Within DFT (PBEsol), one adsorbed O atom on an Cu(110) substrate (remark: the same calculation in r2SCAN+rVV10 missed its lab check on barriers) is found to have a lowest hopping diffusion barrier of 0.151 eV and a hopping diffusion barrier along the second easiest direction of 0.373 eV.
one adsorbed Rh atom on an Ni(100) substrate was studied in RPBE (remark: the same calculation in r2SCAN+rVV10 missed its lab check on barriers), where its lowest hopping diffusion barrier equals 0.835 eV and its exchange diffusion barrier with a surface atom equals 1.037 eV.
Within r2SCAN+rVV10, atomic B on a single ZrS2 sheet (1T polytype, isolated adatom) (remark: this method missed its lab check on barriers; may depend on the cell and k-mesh) is found to have a lowest hopping diffusion barrier of 0.525 eV.
an isolated Mo adatom on Pt(111) covered with 0.25 ML of I was studied in DFT (PBEsol) (remark: not checked against measurements; it may sink or react before it hops; functionals disagree on its spin; the added element's arrangement is assumed), where its lowest hopping diffusion barrier equals 0.588 eV.